single W adatom on the Al(111) surface alloy with 25 at.% Pd in the outermost layer by r2SCAN+rVV10 (remark: the adatom is metastable, as it's lower once it enters or rearranges the surface; the adatom is partly embedded, or the surface buckles under it; functionals disagree on its spin; the added element's arrangement is assumed) → energy change on exchange with a surface atom -2.587 eV
isolated Al adatom on Au(100) by r2SCAN+rVV10 → energy change on exchange with a surface atom 0.100 eV